Simulation summary

At the PET-OMAD-S (machine-learned potential) level, Ga2InZnLa (Imm2) shows an incompressibility of 65 GPa.
At the PET-MAD-S 1.6 (machine-learned potential) level, YZrIn4 (F-43m) shows an incompressibility of 71 GPa.